DFT results

Task: estimate the hybrid DFT (HSE06) result for tetragonal In2 Ir2 Sr1 (space group I4/mmm) (remark: without LO-TO splitting).
Answer: top zone-centre optical mode 210 cm^-1

Q: What does DFT (PBEsol) give for orthorhombic Hg1 Mg2 S1 Te2 (space group Imm2) (remark: without LO-TO splitting)?
A: The top zone-centre optical mode is 322 cm^-1.